Calculated properties

Ru(0001) surface with a monolayer of hydrogen adsorbed at fcc hollow sites, N atom (in a molecule with no bond to the surface; bonded to 2 C and Si) of intact adsorbed SiMe3(NMe2), coverage 0.99 per nm² by r²SCAN on r²SCAN+rVV10 geometries (remark: the hole is probably overscreened in this small cell) -> N Bader charge (core-hole state, incl. hole charge) -1.31 e, change in adsorbate Bader electron population from the ground state to the core-hole state (overestimates electron transfer) 0.21
2H-aluminum nitride, pair made of Sc incorporated on the Al sublattice and Si incorporated on the Al sublattice (Sc_Al–Si_Al), charge +1 by r2SCAN -> Bader charge of one N atom 3.4 Å from the defect center -2.40 e, Al Bader charge (mean of 2 atoms, 3.5 Å from defect centre) 2.40 e, Bader charge of one N atom 3.5 Å from the defect center -2.25 e, Al Bader charge (mean of 4 atoms, 4.1 Å from defect centre) 2.40 e, Bader charge of one Al atom 4.6 Å from the defect center 2.40 e
2H-tungsten diselenide, pair made of N incorporated on the Se sublattice and Re incorporated on the W sublattice (N_Se–Re_W), 2H polytype, at the measured lattice, charge 0, atom: N with 2 W at 2.02 Å and 1 Re at 2.03 Å, part of the defect by r2SCAN -> net Bader charge on N in the ground state -1.18 e